Task: estimate the ωB97M-V//ωB97X-D3(BJ) result for the gas-phase abstraction Zn(C2H5)2 + H → Zn(C2H4)(C2H5) + H2 (remark: this method missed its lab check on activation energies).
Answer: enthalpy of activation at 298 K (doublet pathway, from separated reactants) 23.6 kJ/mol